Calculated properties

- Nb6CoPt [Pm-3]: PET-OMat-S (machine-learned potential) formation energy -0.23 eV per atom
- SnGe3Se2Te2 [No. 160]: r2SCAN+rVV10 calculated smallest direct gap 0.576 eV
- P2S3O2 [No. 15]: DFT-LDA (remark: doubtful: it includes the strain energy of another functional's geometry) formation energy -0.37 eV per atom
- PrSeCl [No. 129], at the lattice parameters of PrTeCl: TASK magnetic moment 0.67 μB per atom
- MoCu3Se4 [No. 215]: DFT (PBEsol) formation energy -0.25 eV per atom
- CdZnSeTe [No. 25]: DFT (PBEsol) volume 27.8 Å³ per atom
- CoFe3 [No. 166]: MACE-MPA-0 (machine-learned potential) formation energy -0.01 eV per atom
- Hf4Fe4Cu2Rh2AlIn3 [No. 42]: DFT (PBEsol) (remark: not the ground state) magnetic moment 0.09 μB per atom
- Mn3Fe9Co2Ni [Cm]: DFT (PBEsol) (remark: doubtful) density of states within about 0.4 eV of the Fermi level 1.468 states/eV per atom, spin polarisation near the Fermi level 1.63 %, largest spin moment on one atom 1.291 μB
- Na2MnSiSe4 [P-4], +1% biaxial strain in the (100) plane: HSE06 hybrid DFT magnetic moment 0.00 μB per atom
- Mg3Zn4Te7 [No. 8], at the lattice parameters of Cd3Zn4Te7: M05-2X calculated smallest direct gap 4.695 eV
- Na2Cd2PSb [No. 160]: N12-SX calculated band gap 0.20 eV